DFT results

According to transition-state theory on r2SCAN+rVV10, the reaction NH3(g) → NH2* + H* (dissociative adsorption; NH2 goes to the Ga atom and H to the As atom) at two bonded surface atoms (bare Ga and bare As) on GaAs(110) surface without adsorbates (surface cell area 1.35 nm²) (remark: this method missed its lab check on barriers) has a lg(r/s⁻¹) per free surface site, gas → TS, 1 Torr, 400 °C of -3.1, a lg(r/s⁻¹) per free surface site, gas → TS, 1 Torr, 550 °C of -2.0, a lg(r/s⁻¹) per free surface site, gas → TS, 1 Torr, 700 °C of -1.2, a log10(k/s⁻¹) from the adsorbed state at 400 °C of -1.7, a log10(k/s⁻¹) from the adsorbed state at 550 °C of 1.0 and a log10(k/s⁻¹) from the adsorbed state at 700 °C of 2.9. According to HISS, an oxygen vacancy close to the interface between amorphous SiO2 and (010) β-Ga2O3 (0.8 Å into the β-Ga2O3 from interface 1, at a site bonded to 2 Ga + 1 Si, Fermi level at the VBM of β-Ga2O3, against O2 molecules) (remark: one site in one model; not checked against measurements) has a defect formation energy E_f for q = +1 of 2.17 eV and a defect formation energy E_f for q = 0 of 5.60 eV. At the r2SCAN on HSE06 geometries level, an Al–Al defect pair (AlC–AlC) in cubic diamond (C) (charge +1, spin 1/2, about Cs symmetry, nucleus: Al with 9 C at 1.78 to 2.13 Å and 1 Al at 2.19 Å, part of the defect, 3.56 Å from the atom with the most spin) shows an e²qQ/h of ²⁷Al of 8.79 MHz and a Voronoi spin population of the atom of 0.004 electrons. According to DD-r2SCAN, a P–P defect pair (PSi–PSi) in β-Si3N4 (space group P63/m) (total magnetic moment 0 μB for q = +2 and 1 μB for q = +1) (remark: one charge is never the lowest (negative U); the pair isn't bound at some charges; such values missed their lab check) has a ΔE_rel at q = +2, initial geometry q = +1 of 2.23 eV, an electron–phonon coupling strength (Huang–Rhys factor) in charge state +2, from the geometry of charge state +1 of 32, an accepting-mode phonon energy ħΩ for charge state +2, along the +2/+1 configuration coordinate of 66 meV, a ΔE_rel at q = +1, initial geometry q = +2 of 1.30 eV, an electron–phonon coupling strength (Huang–Rhys factor) in charge state +1, from the geometry of charge state +2 of 24 and an accepting-mode phonon energy ħΩ for charge state +1, along the +2/+1 configuration coordinate of 50 meV. At the HSE06 on r2SCAN geometries level, a Zn atom (bonded to 4 O; 3.25 Å from the defect) at an O vacancy with one H 2.3 Å away (charge -1; as H on metal; the missing O was bonded to 2 In and 1 Zn; the metals nearest to the vacant site are In at 1.6 Å, In at 1.8 Å, Zn at 2.3 Å, Zn at 2.8 Å and Zn at 3.3 Å) in amorphous multicomponent oxide with In, Ga and Zn cations in a mole ratio of 2:1:2 (remark: such values missed their lab check; a learned potential made the glass; metals trap two of the electrons, and in HSE06 such forms are almost never as stable as charge +1; the sign means little, as η is near 1) shows a ⁶⁷Zn C_Q of -20.0 MHz. According to r²SCAN, a vacancy–H defect pair (Va_P–H_i) in cubic GaP (charge 0, C2v symmetry, atom: the defect's H, with 2 Ga as neighbours) (remark: the cell may be too small; may depend on the cell's size and k-points) has a largest principal self-force constant with all other atoms frozen of 2.48 eV/Å², an on-site force constant along the intermediate principal axis (all other atoms fixed) of 2.18 eV/Å², a minimum principal value of the onsite force-constant tensor Φii (all other atoms clamped) of 1.85 eV/Å² and a H − D isotopic difference in harmonic zero-point vibrational energy (ZPVE) of 41 meV. According to HSE06-D3(BJ)//r2SCAN+rVV10, the reaction Y(OCH3)* + CH3OH(g) → Y(OCH3)2* + H* (on O) at a top Y atom (originally bonded to 5 O) on (111)-oriented bixbyite Y2O3 with a clean surface (surface unit cell of 1.94 nm²) (remark: not checked against measurements; a state may be metastable) has an energy of reaction for ligand uptake of -1.69 eV. At the HSE06 on r2SCAN geometries level, an O atom (neighbours Ga at 1.87 Å (which has 4 O), Zn at 1.93 Å (4 O), In at 2.23 Å (6 O); 1.43 Å from the defect) at an O vacancy (charge +2; the missing O was bonded to 2 Ga and 1 Zn; nearest metals Zn at 2.0 Å, Ga at 2.3 Å, Ga at 2.6 Å, In at 3.0 Å and Ga at 3.7 Å) in amorphous multicomponent oxide with In, Ga and Zn cations in a mole ratio of 1:4:1 (remark: such values missed their lab check; a learned potential made the glass; includes a lasting rearrangement of the glass) shows an electric quadrupole coupling constant C_Q of the O-17 nucleus of 5.66 MHz and a η (EFG) of 0.76.